BaSrCa2 [F-43m, #216]; r2SCAN; Ba 5p electron count per atom (filled states) 6.0; EF-referenced center of mass of the occupied Ba 5p partial DOS -14.51 eV
Mg16Al12Sb [Cm, #8]; r2SCAN; Al 3p electron count per atom (filled states) 3.0; EF-referenced center of mass of the occupied Al 3p partial DOS -3.29 eV; Sb 5s electron count per atom (filled states) 1.8; EF-referenced center of mass of the occupied Sb 5s partial DOS -9.57 eV; Sb 5p electron count per atom (filled states) 4.0; EF-referenced center of mass of the occupied Sb 5p partial DOS -3.79 eV
CuScSn2Se5 [Cmc21]; r2SCAN+rVV10; Cu 3d electron count per atom (filled states) 9.6; EF-referenced center of mass of the occupied Cu 3d partial DOS -2.52 eV; Sc 3d electron count per atom (filled states) 1.7; Sn 5s electron count per atom (filled states) 1.7; EF-referenced center of mass of the occupied Sn 5s partial DOS -5.79 eV; Sn 5p electron count per atom (filled states) 1.8
FeIF3 [P21/c, #14]; r2SCAN+U; Fe 3d electron count per atom (filled states) 5.6; centroid of the occupied Fe 3d PDOS (E_VBM = 0) -7.36 eV; I 5p electron count per atom (filled states) 4.8; centroid of the occupied I 5p PDOS (E_VBM = 0) -1.79 eV; F 2p electron count per atom (filled states) 5.7; centroid of the occupied F 2p PDOS (E_VBM = 0) -4.70 eV
CaMg2Pd2 [I4/mmm]; r2SCAN; Pd 4d electron count per atom (filled states) 9.7; EF-referenced center of mass of the occupied Pd 4d partial DOS -3.02 eV
BiF3 [Cmcm]; r2SCAN; Bi 6s electron count per atom (filled states) 1.9; centroid of the occupied Bi 6s PDOS (E_VBM = 0) -6.78 eV; Bi 6p electron count per atom (filled states) 0.9; centroid of the occupied Bi 6p PDOS (E_VBM = 0) -3.64 eV; F 2p electron count per atom (filled states) 5.6; centroid of the occupied F 2p PDOS (E_VBM = 0) -2.28 eV
PtIn2I8 [C2/m, #12]; r2SCAN+rVV10; Pt 5d electron count per atom (filled states) 8.9; centroid of the occupied Pt 5d PDOS (E_VBM = 0) -1.90 eV; In 5s electron count per atom (filled states) 1.1; centroid of the occupied In 5s PDOS (E_VBM = 0) -5.87 eV; In 5p electron count per atom (filled states) 1.6; I 5p electron count per atom (filled states) 5.2
Ga23O27N5 [P1, #1]; r2SCAN; N 2p electron count per atom (filled states) 4.3; centroid of the occupied N 2p PDOS (E_VBM = 0) -2.63 eV
ZrCuSiAs-type LaZnAsO; r2SCAN; La 5d electron count per atom (filled states) 1.3; centroid of the occupied La 5d PDOS (E_VBM = 0) -4.00 eV; La 4f electron count per atom (filled states) 0.2; centroid of the occupied La 4f PDOS (E_VBM = 0) -3.03 eV; Zn 3d electron count per atom (filled states) 10; centroid of the occupied Zn 3d PDOS (E_VBM = 0) -7.37 eV
Sr2CrMoO6 [C2/m]; r2SCAN+U; Cr 3d electron count per atom (filled states) 4.1; centroid of the occupied Cr 3d PDOS (E_VBM = 0) -3.59 eV; Mo 4d electron count per atom (filled states) 3.6; centroid of the occupied Mo 4d PDOS (E_VBM = 0) -5.55 eV; O 2p electron count per atom (filled states) 5.1; centroid of the occupied O 2p PDOS (E_VBM = 0) -4.33 eV
TaPd6Ga [P4/mmm, #123]; r2SCAN; Ta 5d electron count per atom (filled states) 3.6; EF-referenced center of mass of the occupied Ta 5d partial DOS -3.82 eV; Pd 4d electron count per atom (filled states) 9.2; EF-referenced center of mass of the occupied Pd 4d partial DOS -3.50 eV; Ga 4s electron count per atom (filled states) 1.3; EF-referenced center of mass of the occupied Ga 4s partial DOS -6.63 eV
K3LiPb2O6 [C2/m, #12]; r2SCAN; K 3p electron count per atom (filled states) 5.9; centroid of the occupied K 3p PDOS (E_VBM = 0) -11.91 eV; Pb 6s electron count per atom (filled states) 1.0; centroid of the occupied Pb 6s PDOS (E_VBM = 0) -6.15 eV; Pb 6p electron count per atom (filled states) 0.9; centroid of the occupied Pb 6p PDOS (E_VBM = 0) -2.48 eV
Y4In2O [I4/mmm, #139]; r2SCAN; Y 4d electron count per atom (filled states) 1.8; EF-referenced center of mass of the occupied Y 4d partial DOS -2.18 eV; In 5s electron count per atom (filled states) 1.2; EF-referenced center of mass of the occupied In 5s partial DOS -5.71 eV; In 5p electron count per atom (filled states) 2.7; EF-referenced center of mass of the occupied In 5p partial DOS -1.53 eV
La4MgAl [C2/m]; r2SCAN; La 5d electron count per atom (filled states) 2.4; EF-referenced center of mass of the occupied La 5d partial DOS -1.19 eV; La 4f electron count per atom (filled states) 0.1; EF-referenced center of mass of the occupied La 4f partial DOS -0.73 eV; Al 3p electron count per atom (filled states) 2.0; EF-referenced center of mass of the occupied Al 3p partial DOS -1.50 eV
AuBiAs [P3m1, #156]; r2SCAN; As 4s electron count per atom (filled states) 1.8; EF-referenced center of mass of the occupied As 4s partial DOS -10.63 eV; As 4p electron count per atom (filled states) 3.6; EF-referenced center of mass of the occupied As 4p partial DOS -3.02 eV
Cu2HgO [I41/amd, #141]; r2SCAN; Cu 3d electron count per atom (filled states) 9.6; centroid of the occupied Cu 3d PDOS (E_VBM = 0) -2.11 eV; Hg 5d electron count per atom (filled states) 10; centroid of the occupied Hg 5d PDOS (E_VBM = 0) -6.35 eV; O 2p electron count per atom (filled states) 5.2; centroid of the occupied O 2p PDOS (E_VBM = 0) -5.93 eV
SrLaNiTaO6 [Cm, #8]; r2SCAN+U; La 5d electron count per atom (filled states) 1.1; centroid of the occupied La 5d PDOS (E_VBM = 0) -3.39 eV; La 4f electron count per atom (filled states) 0.2; centroid of the occupied La 4f PDOS (E_VBM = 0) -2.41 eV; Ni 3d electron count per atom (filled states) 8.2; centroid of the occupied Ni 3d PDOS (E_VBM = 0) -2.73 eV
Sc3Ga2Al4 [C2/m, #12]; r2SCAN; Sc 3d electron count per atom (filled states) 2.0; EF-referenced center of mass of the occupied Sc 3d partial DOS -1.80 eV; Ga 4s electron count per atom (filled states) 1.0; EF-referenced center of mass of the occupied Ga 4s partial DOS -7.29 eV; Ga 4p electron count per atom (filled states) 2.4; EF-referenced center of mass of the occupied Ga 4p partial DOS -3.28 eV
Mg2ZrPd2 [Cmmm, #65]; r2SCAN; Zr 4d electron count per atom (filled states) 3.0; EF-referenced center of mass of the occupied Zr 4d partial DOS -2.32 eV; Pd 4d electron count per atom (filled states) 9.4; EF-referenced center of mass of the occupied Pd 4d partial DOS -3.60 eV
USCl9 [P212121, #19]; r2SCAN+rVV10; U 6d electron count per atom (filled states) 2.5; U 5f electron count per atom (filled states) 2.7; centroid of the occupied U 5f PDOS (E_VBM = 0) -1.28 eV; S 3p electron count per atom (filled states) 2.6; centroid of the occupied S 3p PDOS (E_VBM = 0) -7.06 eV; Cl 3p electron count per atom (filled states) 5.1
FeNi3As2 [P-1]; r2SCAN; As 4p electron count per atom (filled states) 3.8; EF-referenced center of mass of the occupied As 4p partial DOS -5.06 eV
LaYGaSi [Amm2, #38]; r2SCAN; Ga 4s electron count per atom (filled states) 1.1; EF-referenced center of mass of the occupied Ga 4s partial DOS -6.28 eV; Ga 4p electron count per atom (filled states) 2.2; EF-referenced center of mass of the occupied Ga 4p partial DOS -2.25 eV; Si 3p electron count per atom (filled states) 3.0; EF-referenced center of mass of the occupied Si 3p partial DOS -2.43 eV
Ti3Nb3Sb2 [Pmm2]; r2SCAN; Sb 5p electron count per atom (filled states) 3.6; EF-referenced center of mass of the occupied Sb 5p partial DOS -4.13 eV
Rb2MoOBr5 [I4mm, #107]; r2SCAN+U+rVV10; Rb 4p electron count per atom (filled states) 6.0; centroid of the occupied Rb 4p PDOS (E_VBM = 0) -9.66 eV; Mo 4d electron count per atom (filled states) 4.0; centroid of the occupied Mo 4d PDOS (E_VBM = 0) -4.02 eV; O 2p electron count per atom (filled states) 4.5; centroid of the occupied O 2p PDOS (E_VBM = 0) -4.36 eV
thorium oxytelluride [P4/nmm, #129]; r2SCAN; Te 5s electron count per atom (filled states) 1.7; centroid of the occupied Te 5s PDOS (E_VBM = 0) -10.13 eV; Te 5p electron count per atom (filled states) 4.4; centroid of the occupied Te 5p PDOS (E_VBM = 0) -1.62 eV
Nb4Mo2C3As3 [C2/c, #15]; r2SCAN; Nb 4d electron count per atom (filled states) 4.1; EF-referenced center of mass of the occupied Nb 4d partial DOS -3.85 eV; Mo 4d electron count per atom (filled states) 5.1; EF-referenced center of mass of the occupied Mo 4d partial DOS -3.65 eV; C 2p electron count per atom (filled states) 3.2; EF-referenced center of mass of the occupied C 2p partial DOS -5.00 eV
Ca4RhSn8 [Pmm2]; r2SCAN; Rh 4d electron count per atom (filled states) 8.6; EF-referenced center of mass of the occupied Rh 4d partial DOS -2.72 eV; Sn 5s electron count per atom (filled states) 1.6; EF-referenced center of mass of the occupied Sn 5s partial DOS -7.11 eV; Sn 5p electron count per atom (filled states) 2.9; EF-referenced center of mass of the occupied Sn 5p partial DOS -2.44 eV
ScRh4ZnGa2 [P4/mmm, #123]; r2SCAN; Ga 4s electron count per atom (filled states) 1.2; EF-referenced center of mass of the occupied Ga 4s partial DOS -7.38 eV; Ga 4p electron count per atom (filled states) 2.3; EF-referenced center of mass of the occupied Ga 4p partial DOS -3.76 eV
Ba2Mg6ZnGa [R-3m]; r2SCAN; Ba 5p electron count per atom (filled states) 6.0; EF-referenced center of mass of the occupied Ba 5p partial DOS -14.43 eV; Zn 3d electron count per atom (filled states) 10; EF-referenced center of mass of the occupied Zn 3d partial DOS -7.60 eV; Ga 4s electron count per atom (filled states) 1.7; EF-referenced center of mass of the occupied Ga 4s partial DOS -6.24 eV
NdMnPO [P4/nmm, #129]; r2SCAN; O 2p electron count per atom (filled states) 4.8; centroid of the occupied O 2p PDOS (E_VBM = 0) -3.74 eV
Ba3Mo2O2(PO4)4 [P-1, #2]; r2SCAN+U; O 2p electron count per atom (filled states) 5.0; centroid of the occupied O 2p PDOS (E_VBM = 0) -3.59 eV
cesium perbromate [I41/amd, #141]; r2SCAN; Cs 5p electron count per atom (filled states) 6.0; centroid of the occupied Cs 5p PDOS (E_VBM = 0) -4.97 eV; Br 4p electron count per atom (filled states) 1.7; centroid of the occupied Br 4p PDOS (E_VBM = 0) -5.96 eV; O 2p electron count per atom (filled states) 4.8; centroid of the occupied O 2p PDOS (E_VBM = 0) -1.81 eV